Calculated properties

Al2 Ni1 Sr1 (space group Cmcm), Si-for-Al substitution, 1 out of 16 by r²SCAN+rVV10 => near-Fermi-level density of states (DOS, window half-width ≈ 0.4 eV) 0.473 states/eV per atom
Ca2 Si2 Sr1 Zn2(11-20) (space group R-3m), 6.3 Å thick film by r²SCAN => nearest-neighbor distance averaged over all atoms 2.671 Å, film thickness measured between the outermost atomic centers 4.694 Å, separation of the closest pair of atoms 2.364 Å
La5 Te1 Zn2 (space group I4/mcm), neutral Zn monovacancy, 32-atom cell, μ_i = μ_i(pure element) by PET-OMat-S (machine-learned potential) => defect formation energy 1.22 eV
ditantalum silicide (Ta2Si) (space group I4/mcm), Ga-for-Ta substitution, 1 out of 16 by optB88-vdW => near-Fermi-level density of states (DOS, window half-width ≈ 0.4 eV) 0.565 states/eV per atom
Sn2SSe2Te (space group Imm2) by MS1 => near-Fermi-level density of states (DOS, window half-width ≈ 0.4 eV) 0.149 states/eV per atom
S1 Sb2 Se1 Te1 (space group C2/m), two-dimensional structure, 3 ML by HISS => computed minimum direct band gap 0.502 eV
AuAg2In (space group I-4m2) by PBEsol => elastic Debye temperature θ_D 185.4 K
Ni1 Pt2 Zr5 (space group P-4m2) by vdW-DF3-opt1 => near-Fermi-level density of states (DOS, window half-width ≈ 0.4 eV) 0.923 states/eV per atom
Bi4Y3InO12 (space group P1) by HSE06 => median optical excitation energy 7.739 eV
C1 S2 Se1 Y4 (space group P2/m), I-for-S substitution (site 2 of 2), 1 out of 8 by HSE06 => substitutional energy 2.17 eV
Ca1 O12 Sr3 Zr4 (space group P-42m) by r²SCAN => formation energy from the elements -3.62 eV/atom
Ba1 Ni1 O5 Y2 (space group Immm) by r²SCAN (remark: not the ground state) => max. atomic spin moment m_s 1.625 Bohr magnetons
Sc4 Se1 Te4(110) (space group C2/m), 3.8 Å thick film by LDA => computed E_g 0.00 eV
Mo2 P4 Ta1 W1(11-20) (space group P3m1), 4.8 Å thick film by optB88-vdW => near-Fermi-level density of states (DOS, window half-width ≈ 0.2 eV) 0.509 states/eV per atom
Al3AsSb2 (space group P63mc), (10-10) surface, 7.3 Å film by PBEsol => surface energy 0.55 J m⁻²
ordered LaSe0.5S1.5 (space group Pc) by PBEsol => volume 22.8 Å³/atom
Ge1 H2 K3 N1 O3 (space group P-1), neutral N monovacancy, 40-atom cell, μ_i = μ_i(pure element) by BEEF-vdW (remark: doubtful: it includes the strain energy of another functional's geometry) => defect formation energy 3.13 eV
Hf1 N6 Ta5 (space group P-3m1), neutral N monovacancy (site 1 of 3), 48-atom cell, μ_i = μ_i(pure element) by PET-OMAD-S (machine-learned potential) => defect formation energy 2.99 eV
Ca4 Cl6 O1 (space group P63mc), F-for-O substitution, 1 out of 4 by HSE06 (remark: doubtful: it includes the strain energy of another functional's geometry) => substitutional energy 2.15 eV
Fe1 Pt3 (space group I4/mmm), neutral antisite Fe on the Pt sublattice (site 1 of 2), 32-atom supercell, Fe-rich conditions by r²SCAN => defect formation energy -0.91 eV
La2 Mg1 O4 (space group Cmce), Cu-for-Mg substitution, 1 out of 4 by DSH => computed max. energy gap near E_F 5.387 eV, computed occupied-unoccupied gap 5.387 eV, total magnetization of the cell 1 Bohr magnetons, max. atomic spin moment m_s 0.836 Bohr magnetons
Ir1 Ta1 (space group Pmma), Cd-for-Ir substitution (site 2 of 2), 1 out of 12 by vdW-DF-cx (remark: doubtful: it includes the strain energy of another functional's geometry) => substitutional energy 2.27 eV
In4Sn (space group P4/nbm), (101) surface, 9.2 Å film by LDA => work function Φ 4.04 eV
dihafnium sulfide (Hf2S) (space group P63/mmc), Mn-for-Hf substitution, 1 out of 16 by AM05 (remark: doubtful: it includes the strain energy of another functional's geometry) => substitutional energy 1.82 eV